DFT results

We ran LAK on r2SCAN geometries on an In atom (neighbours O at 2.13, 2.17, 2.17, 2.21 and 2.35 Å; nearest metal Zn at 3.06 Å; 2.86 Å from the defect) at interstitial H (charge +1; as a hydroxyl; nearest metals In at 2.6 Å, In at 2.6 Å, In at 2.7 Å, Ga at 2.8 Å and Ga at 2.8 Å) in low-density amorphous InGaZnO4 (5.53 g/cm³) (remark: such values missed their lab check, which had only other elements; a learned potential made the glass; includes a lasting rearrangement of the glass) and found that its ¹¹⁵In nuclear quadrupole coupling constant (C_Q) is 268 MHz and its electric-field-gradient (EFG) asymmetry η is 0.49.
We ran PBEsol ΔSCF on r2SCAN+rVV10 geometries on an N atom (in a molecule with no bond to the surface; bonded to C and N; accepting an H bond from O) of intact adsorbed 1,2,4-triazole on amorphous SiO2 with 4.1 OH groups/nm² (coverage 0.69 per nm²) (remark: its lab check passed, but had no case like this; one small patch, and a learned potential made the glass; the surface is metastable, as it has a lower form) and found that its N 1s XPS binding energy referred to the vacuum level of the surface before adsorption and calibrated to a single measured peak is 406.07 eV.
We ran r2SCAN-D4//ωB97X-D3(BJ) on gas-phase negative ion formation via e⁻ + SiH2(NSi2H6) → SiH(NSi2H6)⁻ + H (remark: not checked against measurements) and found that its thermochemical reaction threshold ΔE(0 K) is 1.50 eV.
When Al(CH3)2Cl* + RhF6* → Al(CH3)2ClF* + RhF5* on RhAl(110) (Al/Rh termination) is calculated with optB88-vdW//rev-vdW-DF2 (remark: the same calculation in rev-vdW-DF2 missed its lab check; no saddle, as the path falls straight to the products; further bonds break past the saddle; the top lies below the separated reactants or products), the activation energy along the proposed path, from separately adsorbed reactants is -1.44 eV.
We ran ωB97M-V//ωB97X-D3(BJ) on SnH3(CF3)⁻(g) → SnH2(CF3)⁻(g) + H(g) (remark: not checked against measurements) and found that its D(0 K) is 0.85 eV.
When La:ZrO2 in the antipolar Pbca phase, 12.5 cation% La, with compensating V_O on 3.12% of O sites (stress-free, one quasi-random Zr28La4O62 cell) is calculated with DFT-r2SCAN (remark: not checked against measurements; the polar phase is strongly distorted), the ΔE vs. Pca2_1 is 3.4 meV per formula unit.
We ran PBE0-D3(BJ)//ωB97X-D3(BJ) on the gas-phase ion-pair formation e⁻ + EtCHO → CH2CH2CHO⁺ (much stretched) + H⁻ + e⁻ (parent molecule: propanal) (remark: not checked against measurements; DFT may falsely share the charge between the ion's pieces) and found that its thermochemical reaction threshold ΔE(0 K) is 11.82 eV.
We ran transition-state theory on ωB97M(2)//PBE0-D3(BJ) on the gas-phase reaction Sc(OiPr)3 → ScH(OiPr)2 + Me2CO (remark: not checked against measurements; the saddle lies below the separated products; a lower saddle may have been missed) and found that its log10 of the high-pressure-limit rate constant in s⁻¹ at 200 °C is -6.4, its log10 of the high-pressure-limit rate constant in s⁻¹ at 300 °C is -1.9 and its log10 of the high-pressure-limit rate constant in s⁻¹ at 400 °C is 1.2.